Computed values

| crystal | space group | case | theory | remark | result |
|---|---|---|---|---|---|
| MoS2Se2W | - | freestanding sheet | GFN1-xTB (tight binding) | without LO-TO splitting | highest zone-center phonon 399 cm-1 |
| N8Ta5V3 | Fmm2, No. 42 | under +3.38% shear between [001] and [100] | PBE | - | computed band gap 0.0 eV |
| Al6Ir5Rh | P4/mmm, No. 123 | constrained to the RhCo5Al6 lattice | PBE | - | density of states within about 0.4 eV of the Fermi level 0.183 states/eV per atom |
| Ag2CdO7V2 | P-421m, No. 113 | - | PBE+U | - | lattice constant a 8.803 Å; lattice constant c 5.267 Å |
| ordered Mg0.375Zn0.625S | Pm, No. 6 | - | PBEsol | - | volume 20 Å³/atom |
| NaCl-type BrRb | - | at a pressure of 3 GPa | PBE+SOC | - | electron effective mass 0.36 m_e |
| FeMn3Na4O8 | P2/m, No. 10 | - | PBE+U | - | magnetic moment 0.1 μB/atom |
| Ge2SnTiO6 | P4/mmm | - | HSE06 | - | computed band gap 2.8 eV |